First-principles data

[rev-vdW-DF2] α-cristobalite SiO2(101) slab bearing 4.9 single silanols (≡Si-OH) per square nanometer of surface, band of the Si-O stretch of OH bonded to Hf and Si (one mode per cell) at the reacting site before the step O-HfBr3* + H2S → O-HfBr2(SH)* + HBr (earlier: HfBr4 binds at O-H and loses Br as HBr), cell area 1.6 nm² (remark: such values missed their lab check in r2SCAN+rVV10; less sure, as it couples to atoms that were held): ω_harm = 796 cm-1